compound & symmetry & functional & remark & result \\
\hline
Rh4NiAg5 & P3m1 & r²SCAN & - & ρ_calc 11.05 g/cm³; mean nearest-neighbor separation 2.675 angstrom; lattice parameter along the a axis 2.753 angstrom; cell length c 23.11 angstrom; avg. NN distance at the Ag site (12 neighbors) 2.818 angstrom \\
orthorhombic Pb4SSe3 & Cmmm, No. 65 & r²SCAN & - & ρ_calc 7.927 g/cm³; mean nearest-neighbor separation 3.044 angstrom; lattice parameter along the a axis 8.658 angstrom; b-axis length 12.26 angstrom; cell length c 4.332 angstrom; avg. NN distance at the Pb site (6 neighbors) 3.064 angstrom \\
HgMg4S2Te3 & R3m & r²SCAN & - & ρ_calc 4.216 g/cm³; mean nearest-neighbor separation 2.599 angstrom; lattice parameter along the a axis 4.357 angstrom; cell length c 53.52 angstrom; avg. NN distance at the Mg site (4 neighbors) 2.651 angstrom \\
rhombohedral Ta5Pb2C3 & R-3m, No. 166 & r²SCAN & - & ρ_calc 14.77 g/cm³; mean nearest-neighbor separation 2.366 angstrom; lattice parameter along the a axis 3.227 angstrom; cell length c 50.67 angstrom; avg. NN distance at the Pb site (12 neighbors) 3.148 angstrom \\
SrMg2Hg2 & I4/mmm & GGA-PBEsol & - & ρ_calc 6.920 g/cm³; mean nearest-neighbor separation 2.981 angstrom; lattice parameter along the a axis 4.494 angstrom; cell length c 12.77 angstrom; avg. NN distance at the Hg site (5 neighbors) 2.857 angstrom \\
tetragonal ZnLa5S8 & I-4, No. 82 & r²SCAN & - & ρ_calc 5.069 g/cm³; mean nearest-neighbor separation 2.865 angstrom; lattice parameter along the a axis 8.705 angstrom; cell length c 8.787 angstrom; avg. NN distance at the Zn site (8 neighbors) 3.058 angstrom \\
orthorhombic V3C2 & Cmcm, No. 63 & GGA-PBEsol & - & ρ_calc 6.174 g/cm³; mean nearest-neighbor separation 1.987 angstrom; lattice parameter along the a axis 2.901 angstrom; b-axis length 9.298 angstrom; cell length c 7.055 angstrom; avg. NN distance at the V site (4 neighbors) 2.073 angstrom \\
AgCuF3 & Pm-3m & r²SCAN & doubtful & ρ_calc 6.192 g/cm³ \\
monoclinic TiMo3W2PtCu & Pm, No. 6 & r²SCAN & - & ρ_calc 13.14 g/cm³; mean nearest-neighbor separation 2.523 angstrom; lattice parameter along the a axis 4.954 angstrom; b-axis length 4.937 angstrom; cell length c 4.971 angstrom; conventional-cell β 90.18 ° \\
hexagonal Ba2Au2AsSb & P-6m2, No. 187 & GGA-PBEsol & doubtful & ρ_calc 8.428 g/cm³ \\
monoclinic Nb2Ta2S7Te & Pm, No. 6 & r2SCAN+D3(BJ) & - & ρ_calc 6.035 g/cm³; mean nearest-neighbor separation 2.487 angstrom; lattice parameter along the a axis 5.856 angstrom; b-axis length 3.331 angstrom; cell length c 12.69 angstrom; conventional-cell β 90.08 ° \\
trigonal Ga5AlN4Sb2 & P3m1, No. 156 & r²SCAN & - & ρ_calc 5.651 g/cm³; mean nearest-neighbor separation 2.079 angstrom; lattice parameter along the a axis 3.150 angstrom; cell length c 23.09 angstrom; avg. NN distance at the N site (4 neighbors) 1.941 angstrom \\